Formula; Space group; Case; Functional; Remark; Result
C40 TaSi₂ (11-20); -; 3.2 Å slab; HSEsol; doubtful; DOS near E_F (about ±0.2 eV) 0.300 states/eV per atom
orthorhombic Sn₂RhCa (001); Cmcm; 7.5 Å slab; DFT (PBEsol); doubtful; DOS near E_F (about ±0.2 eV) 0.508 states/eV per atom
tetragonal Co₃Se₄; I4₁/amd; Sb-on-Se substitution (Sb_Se), 1/16 substitution; r2SCAN meta-GGA; -; energy of substitution 1.0 eV
tetragonal CuNi₂W; P4/mmm; -; r2SCAN+rVV10; -; "DOS near E_F (about ±0.2 eV) 0.524 states/eV per atom; ⟨v_F⟩ 4.538 10⁵ m/s"